Simulation summary

MACE-MPA-0+D3(BJ) (machine-learned potential) run on ordered WS0.75Se1.25 (space group P3m1), neutral v_W (site 2 of 4), 36-atom cell, from the pure elements finished: defect formation energy = 3.62 eV
WC run on (001)-oriented PbBi surface (space group Fm-3m), 6.4 Å film (remark: doubtful: it includes the strain energy of another functional's geometry) finished: surface energy γ = 0.20 J m-2
rev-vdW-DF2 run on PbI2 (space group Cmce), free-standing 2D crystal, 2 layers finished: nearest-neighbor distance averaged over all atoms = 3.245 angstrom, distance between the outermost atomic planes = 11.06 angstrom, average spacing between adjacent layers = 7.245 angstrom
PBE+D3(BJ) run on ordered Zn0.75Cd0.25Cl1.5Br0.5 (space group P3m1) finished: single-crystal elastic constant C33 = 22.45 GPa, single-crystal elastic constant C44 = 5.05 GPa, highest zone-center phonon frequency of the computed cell = 258.1 1/cm